{"compound": "rutile TiO2", "space_group": "P42/mnm", "system": "(101) surface, 7.5 Å film", "method": "DFT-PBE", "mean distance to the nearest neighbour [Å]": 1.860, "distance between the film's outermost nuclei [Å]": 6.377, "shortest distance between two atoms [Å]": 1.786}
{"compound": "(11-20)-oriented RuIr surface", "space_group": "P-6m2, no. 187", "system": "d_slab = 6.8 Å", "method": "PW91", "work function [eV]": 4.43}
{"compound": "orthorhombic tridymite (SiO2)", "space_group": "C2221", "system": "neutral Si vacancy, 36-atom cell, Si-rich", "method": "PET-OMat-S (machine-learned potential)", "formation energy [eV]": 14.72}
{"compound": "CrNiSe2", "space_group": "P-3m1, no. 164", "system": "S_{Se} defect, 1/18 substitution", "method": "PET-OMat-S (machine-learned potential)", "substitution energy [eV]": -0.25}
{"compound": "FeCo2NiPd4", "space_group": "Pm, no. 6", "method": "DFT-PBEsol", "density [g/cm³]": 10.65, "mean distance to the nearest neighbour [Å]": 2.553, "lattice constant a [Å]": 5.279, "lattice constant b [Å]": 2.643, "lattice constant c [Å]": 7.352, "β of the conventional cell [°]": 90.12}
{"compound": "(11-20)-oriented Ga3As2Sb surface", "space_group": "P3m1, no. 156", "system": "d_slab = 6.3 Å", "method": "AM05", "remark": "doubtful: it includes the strain energy of another functional's geometry", "surface energy [J/m2]": 0.57}
{"compound": "(100)-oriented B3Al2As5 surface", "space_group": "C2, no. 5", "system": "d_slab = 8.2 Å", "method": "DFT-r2SCAN", "surface energy [J/m2]": 1.53}
{"compound": "(11-20)-oriented BaCaF4 surface", "space_group": "R-3m, no. 166", "system": "d_slab = 6.2 Å", "method": "DFT-PBEsol", "electron affinity [eV]": 0.88}
{"compound": "(110)-oriented zincblende GaP surface", "space_group": "F-43m, no. 216", "system": "d_slab = 17.3 Å", "lab value": "bulk GaP (F-43m): smallest direct gap 2.76 eV (E0 transition)", "method": "PBE+D3(BJ)", "calculated smallest direct gap [eV]": 1.719}
{"compound": "B6N3Sb2P", "space_group": "P31m", "method": "DFT-PBE", "volume [Å³/atom]": 10.9}
{"compound": "Al2PAs", "space_group": "R3m, no. 160", "system": "Ge_{Al} defect (next to 3 As and 1 P), in-plane biaxial strain of +0.5%, (0001) orientation (pseudocubic {111}), 1-in-14 substitution", "method": "DFT (LDA)", "calculated widest gap near the Fermi level [eV]": 1.356, "calculated gap between filled and empty levels [eV]": 0.000}
{"compound": "Si2GeO6", "space_group": "C2, no. 5", "method": "PBE+D3(BJ)", "remark": "doubtful: it includes the strain energy of another functional's geometry", "energy of mixing from SiO2 and GeO2 in the P3221 structure [meV/atom]": 12.81}